DFT (PBE) run on AlAsGaN (space group P-6m2, hexagonal), on the lattice of GaAlNP finished: average nearest-neighbor distance ⟨dNN⟩ = 2.152 Å, mean distance d_avg of the 3 nearest atoms from the As site = 2.152 Å
DFT (PBEsol) run on Ta4CrC5 (space group R-3m), -1.5% biaxial strain in the (10-10) plane, other dimensions held finished: average nearest-neighbor distance ⟨dNN⟩ = 2.147 Å, minimum distance from C to its nearest neighbors = 2.070 Å, distance from C to its farthest first-shell neighbor = 2.223 Å
DFT (PBE) run on HfO2 (space group Pbca, orthorhombic), +2.4% biaxial strain in the (001) plane, other dimensions held finished: average nearest-neighbor distance ⟨dNN⟩ = 2.120 Å, minimum distance from Hf to its nearest neighbors = 2.075 Å, distance from Hf to its farthest first-shell neighbor = 2.288 Å
DFT (PBEsol) run on C2ScTa (space group R-3m, rhombohedral), +1.6% biaxial strain in the (0001) plane, other dimensions held finished: average nearest-neighbor distance ⟨dNN⟩ = 2.254 Å, minimum distance from Ta to its nearest neighbors = 2.230 Å, distance from Ta to its farthest first-shell neighbor = 2.230 Å
DFT (PBEsol) run on AgF, isolated sheet finished: average nearest-neighbor distance ⟨dNN⟩ = 2.357 Å, vertical distance between the top and bottom atoms = 3.564 Å, lattice parameter a = 3.123 Å, mean distance d_avg of the 5 nearest atoms from the Ag site = 2.434 Å
DFT (PBE) run on Heusler Co2MnSi (space group Fm-3m, cubic), on the lattice of MnCo2Ge finished: average nearest-neighbor distance ⟨dNN⟩ = 2.482 Å, mean distance d_avg of the 8 nearest atoms from the Si site = 2.482 Å
DFT (PBE) run on GeMnPd (space group P-62m, hexagonal), on the lattice of TiPdGe finished: average nearest-neighbor distance ⟨dNN⟩ = 2.567 Å, mean distance d_avg of the 11 nearest atoms from the Mn site = 2.867 Å
DFT (PBE) run on GaN5Sc4 (space group I4/mmm, tetragonal), on the lattice of Sc4InN5 finished: average nearest-neighbor distance ⟨dNN⟩ = 2.242 Å, mean distance d_avg of the 6 nearest atoms from the Ga site = 2.259 Å
PBE+D3(BJ) run on ScAl2BN4 (space group Amm2), on the lattice of GaAl2BN4 finished: average nearest-neighbor distance ⟨dNN⟩ = 1.668 Å, mean distance d_avg of the 3 nearest atoms from the Sc site = 1.828 Å
DFT (PBEsol) run on MoNbSe4, isolated sheet, +0.8% biaxial strain in its plane finished: average nearest-neighbor distance ⟨dNN⟩ = 2.543 Å, vertical distance between the top and bottom atoms = 3.345 Å, minimum distance from Mo to its nearest neighbors = 2.535 Å, distance from Mo to its farthest first-shell neighbor = 2.543 Å
DFT (PBEsol) run on Al2LiNaO4 (space group C2/m, monoclinic), +3.6% shear strain between [001] and [010] finished: average nearest-neighbor distance ⟨dNN⟩ = 1.974 Å, minimum distance from Al to its nearest neighbors = 1.885 Å, distance from Al to its farthest first-shell neighbor = 1.986 Å
DFT (PBE) run on Se4TiW, isolated sheet finished: average nearest-neighbor distance ⟨dNN⟩ = 2.552 Å, vertical distance between the top and bottom atoms = 3.361 Å, lattice parameter a = 3.374 Å, cell parameter along the b axis = 5.940 Å, mean distance d_avg of the 6 nearest atoms from the Ti site = 2.579 Å
DFT (PBEsol) run on HfN4Ti2Zr (space group Cm, monoclinic), +3% uniaxial strain along [010], other dimensions held finished: average nearest-neighbor distance ⟨dNN⟩ = 2.142 Å, minimum distance from N to its nearest neighbors = 2.106 Å, distance from N to its farthest first-shell neighbor = 2.276 Å
DFT (PBE) run on Sb2Te3, isolated sheet, -3% biaxial strain in its plane finished: average nearest-neighbor distance ⟨dNN⟩ = 3.018 Å, vertical distance between the top and bottom atoms = 7.616 Å, minimum distance from Sb to its nearest neighbors = 2.982 Å, distance from Sb to its farthest first-shell neighbor = 3.163 Å
DFT-LDA run on HfSSe, isolated sheet, +0.75% biaxial strain in its plane finished: average nearest-neighbor distance ⟨dNN⟩ = 2.556 Å, vertical distance between the top and bottom atoms = 2.970 Å, minimum distance from Hf to its nearest neighbors = 2.511 Å, distance from Hf to its farthest first-shell neighbor = 2.646 Å
DFT (PBEsol) run on Sc5Sn3 (space group P63/mcm), on the lattice of Ti5Sn3 finished: average nearest-neighbor distance ⟨dNN⟩ = 2.729 Å, mean distance between the Sc site and its first-shell neighbors = 3.062 Å